DFT results

DFT (r2SCAN) gives Ca4NF5 in Immm an elastic modulus c44 of 24.1 GPa, an elastic modulus c55 of 49.3 GPa and an elastic modulus c66 of 45.1 GPa.